KAgC₂ (P4/mmm), neutral vacancy on the Ag sublattice, simulation box of 32 atoms | r2SCAN+D3(BJ) | total spin moment ms of the cell: 1 μ_B | largest local magnetic moment (spin contribution): 0.152 μ_B
NaIrS2 (R-3m), As substituting for S, 1 in 26 | PBEsol (remark: doubtful: the moment doesn't fit the electron count, so bands are partly filled on this k-mesh) | total spin moment ms of the cell: 0.749 μ_B | largest local magnetic moment (spin contribution): 0.082 μ_B
In₂GaPAs₂ (P3m1), neutral vacancy on the Ga sublattice (next to 3 As and 1 P), simulation box of 48 atoms | PBEsol (remark: doubtful) | total spin moment ms of the cell: 0.347 μ_B | largest local magnetic moment (spin contribution): 0.064 μ_B
KNCO (R3m), Ge-for-N substitution, site fraction 1/16 | LDA | total spin moment ms of the cell: 1 μ_B | largest local magnetic moment (spin contribution): 0.460 μ_B
Mg₂CdZnS₄ (I-42m), Sb-for-Cd substitution, site fraction 1/5 | r2SCAN+D3(BJ)-ATM | total spin moment ms of the cell: 1 μ_B | largest local magnetic moment (spin contribution): 0.314 μ_B
Ga3Al2N5 (Imm2), Pb substituting for Ga (site 1 of 2), 1 in 15 | LDA | total spin moment ms of the cell: 0.926 μ_B | largest local magnetic moment (spin contribution): 0.189 μ_B
B1 AlN, Se-for-Al substitution, site fraction 1/27 | revTPSS | total spin moment ms of the cell: 0.996 μ_B | largest local magnetic moment (spin contribution): 0.387 μ_B
TiGeO₄ (Pmmm), N-for-O substitution (next to 3 Ge), x_N = 3.12% | vdW-DF-C09 | total spin moment ms of the cell: 1 μ_B | largest local magnetic moment (spin contribution): 0.828 μ_B
Mo₂S₂SeTe, P-for-Se substitution in a sheet, site fraction 1/6 | r2SCAN+rVV10 | total spin moment ms of the cell: 1 μ_B | largest local magnetic moment (spin contribution): 0.231 μ_B
rhombohedral BiFeO₃ (R3c), As-for-O substitution, site fraction 1/18 | vdW-DF-cx | total spin moment ms of the cell: 1 μ_B | largest local magnetic moment (spin contribution): 3.605 μ_B
Y₂RuCoSi₂ (P-4m2), neutral Co on the Y site, simulation box of 24 atoms | PBEsol (remark: doubtful) | total spin moment ms of the cell: 1.27 μ_B | largest local magnetic moment (spin contribution): 1.503 μ_B
chalcopyrite MgSiP₂, Re-for-Mg substitution, x_Re = 10% | r2SCAN+D3(BJ)-ATM | total spin moment ms of the cell: 1 μ_B | largest local magnetic moment (spin contribution): 0.371 μ_B
RbLiTeCl₆ (P312), neutral Cl self-interstitial, simulation box of 27 atoms | r2SCAN | total spin moment ms of the cell: 1 μ_B
Si₂CN₄ (Aea2), Ni-for-Si substitution, x_Ni = 25% | DD-r2SCANH (remark: doubtful: the run may have ended in a false, metastable or unconverged electronic or spin state) | total spin moment ms of the cell: 2 μ_B
Li2PtH6 (Fm-3m), Cr substituting for Pt, 1 in 8 | r2SCAN (remark: doubtful: the moment doesn't fit the electron count, so bands are partly filled on this k-mesh) | total spin moment ms of the cell: 2.994 μ_B | largest local magnetic moment (spin contribution): 1.879 μ_B
Cs2VBr6 (Fm-3m), Pb substituting for V, 1 in 4 | WC | total spin moment ms of the cell: 3 μ_B | largest local magnetic moment (spin contribution): 1.174 μ_B
LiTiNO (Pmmn), neutral vacancy on the O sublattice, simulation box of 32 atoms | r2SCAN (remark: doubtful: the moment doesn't fit the electron count, so bands are partly filled on this k-mesh) | total spin moment ms of the cell: 0.762 μ_B | largest local magnetic moment (spin contribution): 0.059 μ_B
CuAl3P2Se2 (P-4m2), S substituting for P, 1 in 8 | RS-DDH (remark: doubtful: a missing or small moment may come from starting with too little spin, or none) | total spin moment ms of the cell: 0.000 μ_B | largest local magnetic moment (spin contribution): 0.000 μ_B
MgInAlO₄ (Cm), Cd-for-Al substitution (4-fold site), site fraction 1/4 | PBEsol | total spin moment ms of the cell: 0.937 μ_B | largest local magnetic moment (spin contribution): 0.137 μ_B
Cu₂CdSiS₄ (I-42m), Bi-for-Cd substitution, site fraction 1/5 | mBEEF | total spin moment ms of the cell: 1 μ_B | largest local magnetic moment (spin contribution): 0.353 μ_B
In₆N₂P₃As (Cm), Si-for-As substitution, site fraction 1/4 | HSE06 (remark: doubtful) | total spin moment ms of the cell: 1 μ_B
GaAl₃P₂As₂ (Cmm2), neutral vacancy on the P sublattice, simulation box of 32 atoms | r2SCAN+rVV10 | total spin moment ms of the cell: 1 μ_B | largest local magnetic moment (spin contribution): 0.166 μ_B
beta-Mg₂SiO₄, Mo-for-Mg substitution (site 2 of 3), site fraction 1/16 | AK13 | total spin moment ms of the cell: 1.997 μ_B
4H-SnS2 (P63mc), Zn substituting for Sn, 1 in 8 | rVV10 (remark: doubtful: the moment doesn't fit the electron count, so bands are partly filled on this k-mesh) | total spin moment ms of the cell: 1.562 μ_B | largest local magnetic moment (spin contribution): 0.200 μ_B